Computed values

Heusler GaRu₂V by TM -> calculated E_gap 0.0 eV